Computed values

crystal & symmetry & method & result \\
\hline
Ba2LuWO6 & Fm-3m & PET-OMat-S (machine-learned potential) & second-order elastic constant C$_{11}$ 32.97 GPa; second-order elastic constant C$_{12}$ 194.6 GPa; second-order elastic constant C$_{44}$ 69.77 GPa \\
PdAgSb4 & P4/mmm & SevenNet-l3i5 (machine-learned potential) & second-order elastic constant C$_{11}$ 44.72 GPa; second-order elastic constant C$_{12}$ 66.86 GPa; second-order elastic constant C$_{13}$ 44.80 GPa; second-order elastic constant C$_{33}$ 45.85 GPa; second-order elastic constant C$_{44}$ -35.88 GPa \\